DFT results

a-Si$_3$N$_4$ with an areal density of 4.3 per nm² for NH$_2$ and 4.3 per nm² for NH, TiBr4 adsorbed, 1.16 nm² supercell by transition-state theory on ωB97M-V//r²SCAN+rVV10 (remark: not checked against measurements; includes a surface proton's move; one patch of a glass that a learned potential made; the slab has a lower form) → E$_a$(molecular desorption, 250 °C) in the Arrhenius rate law 1.81 eV, common logarithm of k$_{des}$ in s⁻¹ for the molecularly adsorbed species leaving intact at 150 °C -3.8, common logarithm of k$_{des}$ in s⁻¹ for the molecularly adsorbed species leaving intact at 250 °C 0.3, common logarithm of k$_{des}$ in s⁻¹ for the molecularly adsorbed species leaving intact at 350 °C 3.1, common logarithm of k$_{des}$ in s⁻¹ for the molecularly adsorbed species leaving intact at 450 °C 5.1
bare Mo(110), H2O adsorbed on a full inhibitor layer of butylphosphonic acid (bound by BuPO3H2 → PC4H10O3* + ½ H2; 5.9 per nm²), 1.54 nm² cell by transition-state theory on r²SCAN+rVV10 (remark: this method missed its lab check on layers' densities and losses; includes a rearrangement of the surface) → E$_a$(molecular desorption, 250 °C) in the Arrhenius rate law 0.06 eV, log10 of the frequency factor for molecular desorption in s⁻¹ at 250 °C 13.5, common logarithm of k$_{des}$ in s⁻¹ for the molecularly adsorbed species leaving intact at 150 °C 12.7, common logarithm of k$_{des}$ in s⁻¹ for the molecularly adsorbed species leaving intact at 250 °C 12.9, common logarithm of k$_{des}$ in s⁻¹ for the molecularly adsorbed species leaving intact at 350 °C 12.9, common logarithm of k$_{des}$ in s⁻¹ for the molecularly adsorbed species leaving intact at 450 °C 13.0
amorphous SiO$_2$ with 4.1×10¹⁴ OH/cm², (benzene)(1,3-cyclohexadiene)ruthenium adsorbed on a full inhibitor layer of (dimethylamino)trimethylsilane (bound by SiMe3(NMe2) + H* → SiC3H9* + C2H7N; 2.8 per nm²), less one molecule per cell,, 1.45 nm² supercell by transition-state theory on optB88-vdW//r²SCAN+rVV10 (remark: not checked against measurements; one patch of a glass that a learned potential made; the slab has a lower form; with estimated vibrations) → E$_a$(molecular desorption, 250 °C) in the Arrhenius rate law 0.80 eV, common logarithm of k$_{des}$ in s⁻¹ for the molecularly adsorbed species leaving intact at 150 °C 8.4, common logarithm of k$_{des}$ in s⁻¹ for the molecularly adsorbed species leaving intact at 250 °C 10.2, common logarithm of k$_{des}$ in s⁻¹ for the molecularly adsorbed species leaving intact at 350 °C 11.4
OH-passivated 4H-SiC(0001) (one Si–OH bond per topmost Si), bis(ethylcyclopentadienyl)ruthenium adsorbed, 0.98 nm² supercell by transition-state theory on rev-vdW-DF2//r²SCAN+rVV10 (remark: not checked against measurements; on the hexagonally stacked one of this polytype's two terraces) → E$_a$(molecular desorption, 250 °C) in the Arrhenius rate law 0.59 eV, common logarithm of k$_{des}$ in s⁻¹ for the molecularly adsorbed species leaving intact at 150 °C 10.5, common logarithm of k$_{des}$ in s⁻¹ for the molecularly adsorbed species leaving intact at 250 °C 11.8, common logarithm of k$_{des}$ in s⁻¹ for the molecularly adsorbed species leaving intact at 350 °C 12.7
clean (0001) surface of ruthenium, tetrakis(dimethylamido)titanium adsorbed, 1.01 nm² supercell by transition-state theory on rev-vdW-DF2//r²SCAN+rVV10 (remark: this method missed its lab check on desorption; crowded by its periodic images) → E$_a$(molecular desorption, 250 °C) in the Arrhenius rate law 3.00 eV, common logarithm of k$_{des}$ in s⁻¹ for the molecularly adsorbed species leaving intact at 150 °C -12.0, common logarithm of k$_{des}$ in s⁻¹ for the molecularly adsorbed species leaving intact at 250 °C -5.1, common logarithm of k$_{des}$ in s⁻¹ for the molecularly adsorbed species leaving intact at 350 °C -0.5, common logarithm of k$_{des}$ in s⁻¹ for the molecularly adsorbed species leaving intact at 450 °C 2.8
amorphous Al$_2$O$_3$ with 7.2×10¹⁴ OH/cm², bis(ethylcyclopentadienyl)ruthenium adsorbed on a full inhibitor layer of ethanol (bound by EtOH + OH* → C2H5O* + H2O; 5.4 per nm²), less one molecule per cell,, 1.11 nm² supercell by transition-state theory on rev-vdW-DF2//r²SCAN+rVV10 (remark: not checked against measurements; one patch of a glass that a learned potential made; the slab has a lower form; with estimated vibrations) → E$_a$(molecular desorption, 250 °C) in the Arrhenius rate law 0.68 eV, common logarithm of k$_{des}$ in s⁻¹ for the molecularly adsorbed species leaving intact at 150 °C 10.2, common logarithm of k$_{des}$ in s⁻¹ for the molecularly adsorbed species leaving intact at 250 °C 11.7, common logarithm of k$_{des}$ in s⁻¹ for the molecularly adsorbed species leaving intact at 350 °C 12.8
AlN(0001) surface terminated by NH$_2$ on three quarters of the top Al and by NH$_3$ on the remaining quarter, RuO4 adsorbed, 1.00 nm² supercell by transition-state theory on optB88-vdW//r²SCAN+rVV10 (remark: not checked against measurements; the polar slab has an unscreened field) → E$_a$(molecular desorption, 250 °C) in the Arrhenius rate law 0.43 eV, common logarithm of k$_{des}$ in s⁻¹ for the molecularly adsorbed species leaving intact at 150 °C 10.0, common logarithm of k$_{des}$ in s⁻¹ for the molecularly adsorbed species leaving intact at 250 °C 11.0, common logarithm of k$_{des}$ in s⁻¹ for the molecularly adsorbed species leaving intact at 350 °C 11.6, common logarithm of k$_{des}$ in s⁻¹ for the molecularly adsorbed species leaving intact at 450 °C 12.1
bare TiN(100), MoOCl4 adsorbed on a full inhibitor layer of butylphosphonic acid (bound by BuPO3H2 → PC4H10O3* + ½ H2; 5.6 per nm²), less one molecule per cell,, 1.78 nm² cell by transition-state theory on optB88-vdW//r²SCAN+rVV10 (remark: not checked against measurements; each molecule is taken to wait as the bound ion; the adsorbed precursor is ionized, so this holds only at about one per cell; with estimated vibrations) → E$_a$(molecular desorption, 400 °C) in the Arrhenius rate law 1.65 eV, common logarithm of k$_{des}$ in s⁻¹ for the molecularly adsorbed species leaving intact at 250 °C 0.6, common logarithm of k$_{des}$ in s⁻¹ for the molecularly adsorbed species leaving intact at 400 °C 4.2, common logarithm of k$_{des}$ in s⁻¹ for the molecularly adsorbed species leaving intact at 550 °C 6.4